First-principles data

An O atom (neighbours Zn at 2.02 Å (which has 4 O), Zn at 2.05 Å (4 O), Zn at 2.11 Å (4 O), In at 2.13 Å (5 O); 2.62 Å from the defect) at an O vacancy (charge 0; the missing O was bonded to 2 In, 1 Ga and 1 Zn; nearest metals In at 1.7 Å, Zn at 1.9 Å, In at 2.5 Å, Ga at 2.6 Å and Zn at 3.5 Å) in amorphous mixed oxide of indium, gallium and zinc in the atomic proportions 4:2:3 (broadening = 1 eV, energy calibrated to expt. ZnO peak) was studied in LAK with a full core hole on r²SCAN geometries (remark: not checked against measurements; a learned potential made the glass; it may ionize in a larger cell), where its cross section at the 1st of 3 maxima in the O K-edge NEXAFS spectrum equals 1.08 Mb, its maximum cross-section σ_max of O K-edge absorption peak 2 of 3 equals 0.67 Mb and its O K-edge XANES peak cross-section (peak 3 of 3) equals 0.44 Mb. Within PBE0-D3(BJ)//ωB97X-D3(BJ), the reaction TaI5(g) + SiH4(g) → Ta(SiH3)I4(g) + HI(g) (remark: not checked against measurements; the saddle lies below the separated products) is found to have an activation enthalpy at 298 K relative to the separated reactants on the singlet surface of 90.8 kJ mol⁻¹. Within LAK on r²SCAN geometries, an O atom (bonded to 1 In and 2 Zn at 1.85 to 2.12 Å) in amorphous InGaZnO4 with a low mass density of 5.24 g cm⁻³ (defect-free quenched configuration #1) (remark: such values missed their lab check; a learned potential made the glass) is found to have a C_Q(¹⁷O) of 3.97 MHz. Within PBEsol on r²SCAN geometries, zinc replacing platinum at the intrinsic stacking fault on the (111) plane in platinum (Pt) (space group Fm-3m, No. 225) (remark: not checked against measurements) is found to have a ΔE_seg (site adjacent to the fault plane, nearest position, negative = segregation favored) of -0.003 eV and a segregation energy at the lowest-energy site near the fault (negative = bound) of -0.040 eV. Within r²SCAN+rVV10, a surface Al atom (bonded to 11 Al, and to Mo of the adsorbate; 2.3 Å below the adsorbate-free surface's top heavy atom; one of 2 alike) beside the adsorbed product of the step MoO2Cl* → MoO2* + Cl* (earlier: MoO2Cl2 dissociates at its bond to Cl) on clean Al(111) (adsorbate coverage of 0.91 per nm²) (remark: the product may have lower forms) is found to have a d_min(Al–Al) of 2.76 angstrom, a longest Al–Al bond of 2.86 angstrom and a substrate–adsorbate bond distance d(Al–Mo) of 2.66 angstrom. Within ωB97M-V/SMD//B3LYP-D4, the NH3-aided aqueous reaction of water with the SiO2 model cluster Si(OSiH3)(OH)2-OSiH3 that breaks the Si–O bond (3 additional explicit water molecules, 1 M etchant, associative mechanism) (remark: this method missed its lab check) is found to have a Gibbs energy change ΔG for forming the prereaction complex from the separated reactants at 25 °C of 11.7 kJ mol⁻¹, a ΔG at 25 °C from the separated reactants to the first transition state (Si–O bond formation with hydrogen transfer) of 54.2 kJ mol⁻¹, a Gibbs free energy change for forming the intermediate adduct from the separated reactants at 25 °C of 35.0 kJ mol⁻¹, a free energy of the second transition state (Si–O bond breaking) relative to the isolated reactants at 25 °C of 67.5 kJ mol⁻¹ and a product-complex free energy at 25 °C, referenced to the free reactants of 22.8 kJ mol⁻¹. the unimolecular decomposition of WOF(g) to WF(g) and O(g) was studied in B2GP-PLYP-D3(BJ)//ωB97X-D3(BJ) (remark: not checked against measurements), where its bond dissociation energy (BDE) at 0 K equals 7.96 eV. 4H-SiC (P63mc) with B on 6.25% of the Si sites (3.0×10²¹ cm⁻³) (periodic array of neutral dopants, site beside 4 C (hexagonal), at the undoped r2SCAN lattice, site symmetry 3m, no spin-orbit coupling) was studied in HSE06 on r²SCAN geometries (remark: this method missed its lab check; another form is close in energy, and other methods may prefer it), where its optical mass for E ∥ c in the rigid-band model of the undoped crystal at matched hole density equals 1.03 m_e and its Drude optical mass transverse to c for the rigid valence bands of the undoped host with the same number of holes equals 1.12 m_e. zirconium-doped In2O3 (Ia-3) containing 9.5×10²⁰ cm⁻³ of substitutional Zr_In (3.12% of that sublattice) (periodic array of neutral dopants, site beside 6 O, at the undoped r2SCAN lattice, site symmetry 2) was studied in r²SCAN (remark: not checked against measurements; another form is close in energy, and other methods may prefer it), where its fractional lattice constant change divided by dopant number density equals 1.55 Å³ and its computed strain-only band gap change ΔE_g on doping equals -0.025 eV. dissociative electron ionisation of an isolated ZrCl4(CO) molecule into ZrCl3(CO)⁺, atomic chlorine and 2 outgoing electrons was studied in B2GP-PLYP-D3(BJ)//ωB97X-D3(BJ) (remark: not checked against measurements), where its reaction threshold energy from thermochemistry at 0 K equals 11.72 eV. interstitial C at the asymmetric 52.2° grain boundary (3 -4 0)/(2 -11 10) (Σ75) in bcc Mo (site ranked 2 of 140 from the most stable by a learned potential, 0.67 solute atoms per nm²) was studied in r²SCAN (remark: not checked against measurements), where its solute segregation energy with respect to the most stable solute site in bulk Mo (negative for attraction) equals -2.21 eV. Within r²SCAN+rVV10, the reaction PH3(g) → PH2* + H* (dissociative adsorption) at the two atoms of one dimer (bare Si and bare Si) on bare Si(001)-(2×1) surface, biaxial strain +3.0% (slab model with a 2.51 nm² lateral cell) is found to have a length of the newly formed P-Si bond in the product of 2.27 angstrom and a length of the newly formed H-Si bond in the product of 1.49 angstrom. Within optB88-vdW//r²SCAN+rVV10, the reaction O-H* + Ru(cymene)(chd) → O-Ru(cymene)(chd·H)* (Ru(cymene)(chd) = (1,3-cyclohexadiene)(p-cymene)ruthenium) at a full inhibitor layer of acetic acid (bound by AcOH + OH* → C2H3O2* + H2O; 0.7 per nm²) on methylated amorphous SiO2 (a model of SiOCH), with 2.8 Si-CH3 and 1.4 OH per nm² (1.45 nm² cell) (remark: not checked against measurements; one patch of a glass that a learned potential made; the slab may have a lower form) is found to have a reaction energy before product desorption, relative to the separated reactants of -0.62 eV. Within transition-state theory on rev-vdW-DF2//r²SCAN+rVV10 (no better than guessing on published processes), the initial uptake of tricarbonyl(trimethylenemethane)ruthenium after the inhibitor butylamine (100 Pa; a full layer wherever it stays) on adsorbate-free TiN(100) paired with non-crystalline SiO2 bearing 4.1 OH per square nanometre (P_prec = 10 Pa) (remark: this method missed its lab check on sticking probabilities; first steps on ideal surfaces, not a film's selectivity; one patch of a glass that a learned potential made; the reference surface relaxed to a lower form; the slab has a lower form; this approach missed its lab check on selectivity; uptake on TiN(100) may be too low) is found to have a base-10 logarithm of the TiN(100)-to-SiO2 uptake rate ratio at 150 °C of -43.2. Within scalar-relativistic LDA, the Cl–Pb pair (neutral atoms, isolated) (state: lowest found, energy reference: free atoms) (remark: not checked against measurements; lacks spin-orbit coupling, which matters here) is found to have an interaction energy at a separation of 1 Å of 163.3 eV, an interaction energy at a separation of 1.1 Å of 107.5 eV, an interaction energy at a separation of 1.2 Å of 71.22 eV, an interaction energy at a separation of 1.3 Å of 46.84 eV, an interaction energy at a separation of 1.4 Å of 30.13 eV and an interaction energy at a separation of 1.5 Å of 18.60 eV. Within r²SCAN+rVV10, tetragonal (P42/nmc) HfO2 with N on 3.12% of the anion sites and F on 3.12% of the anion sites (stress-free, Hf32O60N2F2 cell) (remark: the tetragonal cell is distorted, and is tetragonal only on average) is found to have a Hf effective coordination number of 6.7, an average bond distance of Hf to its bonded neighbors of 2.137 angstrom, an O effective coordination number of 3.4, an average bond distance of O to its bonded neighbors of 2.136 angstrom, a N effective coordination number of 4.0 and an average bond distance of N to its bonded neighbors of 2.129 angstrom. Within r²SCAN, P substituting for Co at the coincidence interface of B20 CoSi(001) with Ti-terminated TiN(111) (one solute atom per 1.15 nm², matched at 6:15 surface cells, rotated by 0°, TiN strained by 1.5% and -2.4%) (remark: not checked against measurements; an idealized interface, with no sites tried inside the TiN; the host has moments that may be an artifact; the interface was relaxed in a higher electronic state; the solute relaxes over 1 Å off that site) is found to have a lowest segregation energy, referenced to a substitutional site in bulk CoSi (negative values favour segregation) of -3.39 eV. the gas-phase dissociative ionization e⁻ + Ni(CO)3(NCMe) → Ni(CO)2(NCMe) + CO⁺ + 2 e⁻ (NCMe: acetonitrile) was studied in r²SCAN-D4//ωB97X-D3(BJ) (remark: not checked against measurements), where its reaction threshold energy from thermochemistry at 0 K equals 15.13 eV. gaseous PbI3⁺ (singlet, rearranged, cation of: lead triiodide) was studied in ωB97X-D3(BJ), where its Hirshfeld charge on Pb equals 0.55 e, its minimum Hirshfeld charge on a single I atom equals -0.06 e and its maximum Hirshfeld atomic charge q_max(I) equals 0.26 e. An O atom (bonded to 2 In and 1 Ga; to 3 In and 1 Ga without the defect; 3.11 Å from the defect) at interstitial H (charge -1; as a hydroxyl; nearest metals In at 2.6 Å, In at 2.8 Å, Ga at 2.9 Å, Ga at 3.0 Å and Ga at 3.4 Å) in indium gallium oxide (amorphous, 1 In per 2 Ga) was studied in HSE06 on r²SCAN geometries (remark: such values missed their lab check; a learned potential made the glass; metals trap two of the electrons, and in HSE06 such forms are almost never as stable as charge +1; the sign means little, as η is near 1), where its C_Q(¹⁷O) equals -3.71 MHz. Within r²SCAN, a Zn atom (bonded to 5 O; 3.43 Å from the defect) at interstitial H (charge -1; as H on metal; nearest metals Ga at 1.6 Å, Zn at 1.8 Å, Ga at 3.0 Å, Ga at 3.3 Å and Zn at 3.4 Å) in amorphous In-Ga-Zn oxide (In:Ga:Zn = 1:3:2) (remark: such values missed their lab check; a learned potential made the glass; usually not the lowest form at this charge) is found to have a zinc-67 quadrupolar coupling C_Q of -13.7 MHz and an EFG asymmetry parameter η of 0.27. An O atom (of a hydroxyl; neighbours Ga at 1.88 Å (which has 5 O), Ga at 2.08 Å (6 O); H at 0.968 Å; 0.97 Å from the defect) at interstitial H (charge -1; as a hydroxyl; nearest metals Ga at 2.4 Å, Ga at 2.4 Å, Ga at 2.8 Å, Ga at 3.2 Å and Ga at 3.4 Å) in amorphous Ga2O3 was studied in LAK ΔSCF on r²SCAN geometries (remark: a learned potential made the glass; metals trap two of the electrons, and in HSE06 such forms are almost never as stable as charge +1; includes a lasting rearrangement of the glass; without the cell's charged background, about 0.2 eV higher per unit of positive charge), where its ΔE_B(O 1s) with respect to the pristine-film O average equals 1.00 eV. Within r²SCAN, wurtzite GaN with Zn on 8.33% of the cation sites and Si on 8.33% of the cation sites ((0001) film at 0% biaxial strain, one quasi-random Ga40Zn4Si4N48 cell) (remark: not checked against measurements) is found to have a thickness-mode electromechanical coupling coefficient kt² of 1.2 %. Within HSE06, an O vacancy with added NH near the interface of amorphous SiO2 on amorphous InGaZnO4 (6.4 Å into the amorphous InGaZnO4 from interface 1) (remark: one site in one model; a metastable level; the glass itself may hold the carrier; this method missed its lab check) is found to have a (+1/0) charge transition level above the VBM of amorphous InGaZnO4 of 0.99 eV. Within PBEsol on HSE06 geometries, interstitial O (charge 0; 0.9 Å into the Si from the interface; nearest its centre are O at 0.0 Å, Si at 1.6 Å and Si at 1.6 Å) in a stack of Si4O5N2 on Si(001) (remark: atoms' shifts narrowly missed their lab check; one small model of the interface) is found to have a defect-induced ΔE_B(Si 2p) (initial state, one atom 1.6 Å from the defect center, lower of 2 distinct values there) of -0.11 eV, an initial-state ΔBE(Si 2p) due to the defect (single atom, higher ΔBE of 2 site types 1.6 Å from defect center) of 0.36 eV, an initial-state contribution to the defect-induced O 1s binding-energy shift of an atom 2.6 Å from the defect's center of -0.13 eV, an initial-state contribution to the defect-induced O 1s binding-energy shift of an atom 2.7 Å from the defect's center of -0.07 eV, an initial-state contribution to the defect-induced Si 2p binding-energy shift of an atom 3.0 Å from the defect's center of -0.18 eV and an initial-state contribution to the defect-induced O 1s binding-energy shift of an atom 3.1 Å from the defect's center of -0.05 eV. Paired Al and Li vacancies in Al3Li (space group Pm-3m, No. 221) was studied in r²SCAN (remark: this method missed its lab check on diffusion in compounds; its lowest form is 2 × Li vacancy plus Li on Al's site), where its migration energy ΔE_m equals 0.55 eV, its activation energy for diffusion (formation + migration), stoichiometric crystal at 300 °C equals 2.10 eV and its migration barrier E_m (reference: lowest metastable intermediate on the minimum-energy path) equals 0.49 eV. CH2CC adsorbed on Si-terminated CoSi2(111) was studied in RPBE//rev-vdW-DF2 (remark: the same calculation in rev-vdW-DF2 missed its lab check), where its E_form using CH4 gas and H2 gas as references equals 5.29 eV. Within rev-vdW-DF2, C2H6 on the mixed hafnium/nitrogen-terminated HfN (100) surface (remark: this method missed its lab check; the program warned about an electronic state) is found to have an E_ads (negative if bound) of -0.30 eV and an E_form using CH4 gas and H2 gas as references of 0.41 eV. Within ωB97X-D3(BJ), the gas-phase insertion pathway from MoOCl3 + SiH2 to MoO(SiH2Cl)Cl2 is found to have a transition-state entropy at 298 K and 1 bar (relative to the separated reactants, doublet path, step 2 of 2) of -172.0 J/(mol K) and a zero-point contribution to the transition-state enthalpy (relative to the separated reactants, doublet path, step 2 of 2) of 15.8 kJ/mol. vacancy-compensated Gd-doped Pca2₁ ZrO2, Gd on 12.5% of cation sites and vacancies on 3.12% of O sites ((111) film with ε_xx = ε_yy = +2% in the film plane, one quasirandom Zr28Gd4O62 supercell, monodomain, index 1 for the long axis, index 3 for the polarization direction relative to fluorite) was studied in PBEsol (remark: not checked against measurements; the polar phase is strongly distorted; a more distorted form of the stress-free polar phase is lower), where its C44 equals 52 GPa, its C55 equals 38 GPa and its C66 equals 70 GPa. Within scalar-relativistic r²SCAN, an isolated pair of neutral Tc and In atoms (lowest electronic state found) is found to have a highest occupied molecular orbital energy at a separation of 1.4 Å of -4.02 eV, a highest occupied molecular orbital energy at a separation of 1.5 Å of -4.20 eV, a highest occupied molecular orbital energy at a separation of 1.6 Å of -3.49 eV, a highest occupied molecular orbital energy at a separation of 1.8 Å of -4.12 eV, a highest occupied molecular orbital energy at a separation of 2 Å of -4.35 eV and a highest occupied molecular orbital energy at a separation of 2.2 Å of -4.35 eV. the reaction Ir(Cp)* + O* → Ir(cyclo[CCHCHCHCH])* + OH* on Ir(211) was studied in RPBE//rev-vdW-DF2 (remark: this method puts whole depositions too far uphill), where its reaction energy with each species adsorbed separately equals 0.31 eV.